DFT results

SrAg2O2 (I41/amd) by DFT-r2SCAN -> ρ 6.68 g/cm³, cohesive energy E_c 3.92 eV atom⁻¹